First-principles data

Calculations on the neutral point defect V_Mn in MnHf3N in Cmcm (periodic cell with 30 atoms) with PBEsol+DMFT yield a maximum long-time d-shell magnetic moment in the paramagnetic phase of 0.673 μ_B and a maximum short-time (τ = 0) d-shell moment of 2.103 μ_B.
Calculations on TiZr2S4Se2 in Cm with PET-OMat-S+D3(BJ) (machine-learned potential) yield a volume per atom of 21.5 A^3/atom.
Calculations on the neutral point defect V_Cu in InCu2 in Cmcm (Cu-rich environment, 36 atoms per supercell) with HSE06 (remark: doubtful: it includes the strain energy of another functional's geometry) yield an energy of formation of 0.51 eV.
With HSE06, we obtain for AuAsTe(100) in C2/m (11.5 Å thick layer) a DOS near EF (about ±0.2 eV) of 0.100 states/eV per atom.
Calculations on the (11-20) surface of In2CoNiSb2 in R3m (6.5 Å film) with HSE06 yield a theoretical band gap Eg of 0.00 eV.
Calculations on Hf3ZrCo2 in Pmc21 with PBEsol yield a lattice parameter along the a axis of 4.331 angstrom, a b of 7.755 angstrom, a c lattice constant of 6.299 angstrom, a density of 11.69 g/cm^3, a mean nearest-neighbour (NN) spacing of 2.502 angstrom and a shortest interatomic distance d_min of 2.488 angstrom.
Calculations on NiIrBaAs2 in I-4m2 with r2SCAN+rVV10 yield a DOS near EF (about ±0.4 eV) of 0.791 states/eV per atom.
Calculations on PbMg2S3(11-20) in P-3m1 (5.7 Å thick layer) with HSE06 yield a theoretical band gap Eg of 0.87 eV.
With r2SCAN+D3(BJ), we obtain for the point defect Ta_In in β-InSe (1/16 substitution) a lattice parameter along the a axis of 4.017 angstrom, a c lattice constant of 16.95 angstrom, an average of the 4 shortest interatomic distances from the doping site of 2.583 angstrom and a change in average atomic volume of -0.665 %.
With LDA, we obtain for the point defect Cu_Pd in Pd3Mg4 in R-3 (1/12 substitution) (remark: doubtful) a DOS near EF (about ±0.4 eV) of 0.378 states/eV per atom.
Calculations on Ta2Sn in I4/mmm with PBEsol yield a DOS near EF (about ±0.4 eV) of 0.495 states/eV per atom.
Calculations on Zn5AuPdMg in C2/m with HSE12s+SOC (remark: doubtful: it includes the strain energy of another functional's geometry) yield a mixing enthalpy with respect to Immm MgPd2Zn5 and Immm MgAu2Zn5 of 5.373 meV per atom.
With PBEsol, we obtain for Ag3GeS4 in Pmn21 a ΔEf of -0.18 eV/atom.
With r2SCAN+D3(BJ)+SOC, we obtain for η-Sn4Au in Ccce a DOS near EF (about ±0.2 eV) of 0.394 states/eV per atom.
Calculations on a (100)-oriented film of Ni8Nb (~11 Å slab cut parallel to {110} of the cubic parent structure, with Pd occupying the outermost Ni sites) with PBEsol yield a magnetization M of 0.16 Bohr magnetons per atom.
With PET-MAD-S 1.6 (machine-learned potential), we obtain for Pd2HfSi2 in I4/mmm (remark: doubtful: the cell is unstable against strain in DFT) a bulk modulus B0 of 176 GPa.
Calculations on the (100) surface of ZrMoN in P4/nmm (8.0 Å film) with r2SCAN+SOC yield an electron work function of 3.26 eV.
Calculations on the point defect B_C (site 1 of 2) in Ti5C3P2 in R-3m (1/12 substitution) with PBEsol yield a DOS near EF (about ±0.4 eV) of 0.435 states/eV per atom.
Calculations on Ru3Ir in P3m1 with r2SCAN (remark: doubtful: the k-mesh, or the interpolation on it, may be too coarse) yield a DOS near EF (about ±0.4 eV) of 0.801 states/eV per atom.
With HSE06, we obtain for the point defect Sr_La in ZnLa2BaS5 in I4/mcm (1/8 substitution) a theoretical max. energy gap near EF of 2.464 eV and a theoretical occupied-unoccupied gap of 0.000 eV.
With SCAN+rVV10, we obtain for Al3AgPt4Y2 in P-4m2 (remark: doubtful: it includes the strain energy of another functional's geometry) a ΔEf of -1.19 eV/atom.
With PBEsol, we obtain for the neutral point defect V_Ta in Al2TaTi5C4 in P-3m1 (48 atoms per supercell, pure elements as reference) an energy of formation of 6.32 eV.
With HSE06, we obtain for the point defect La_Sc (site 1 of 2) in Sc3Te4 in Cmmm (1/12 substitution) a DOS near EF (about ±0.4 eV) of 0.311 states/eV per atom.
With rVV10, we obtain for the neutral point defect Vac_Se (next to 1 Mo and 2 V) in VMo2WSe8 in Pmm2 (periodic cell with 24 atoms) a mean outward displacement of first-shell atoms from the defect site of 0.100 angstrom and a maximum change in position of a host atom of 0.228 angstrom.
Calculations on PdLa2Ge2(010) in C2/m (6.6 Å thick layer) with vdW-DF3-opt1 yield a DOS near EF (about ±0.2 eV) of 0.807 states/eV per atom.
Calculations on Ni2SrSi2N in I4/mmm with r2SCAN+SOC yield a DOS near EF (about ±0.4 eV) of 0.343 states/eV per atom.
Calculations on Pd2AsTe(11-20) in P-6m2 (7.9 Å thick layer) with optB86b-vdW yield a DOS near EF (about ±0.2 eV) of 0.499 states/eV per atom.
With HSE06, we obtain for MoGeO4(110) in I4_1md (6.8 Å thick layer) a theoretical band gap Eg of 1.84 eV.
With r2SCAN+D3(BJ)-ATM, we obtain for the point defect As_Te (site 3 of 4) in Cd3SeTe2 in Cm (1/12 substitution) a theoretical max. energy gap near EF of 0.957 eV and a theoretical occupied-unoccupied gap of 0.000 eV.
Calculations on AgAuMg2 in Fm-3m with HSEsol yield a theoretical band gap Eg of 0.00 eV.
With PBEsol, we obtain for the (001) surface of Ru2CoAl2 in I4/mmm (7.0 Å film) a magnetization M of 0.53 Bohr magnetons per atom.
With r2SCAN, we obtain for Al9TaTi2(100) in C2/m (6.8 Å thick layer) a mean nearest-neighbour (NN) spacing of 2.678 angstrom, a vertical distance between the film's topmost and bottommost nuclei of 4.879 angstrom and a shortest interatomic distance d_min of 2.653 angstrom.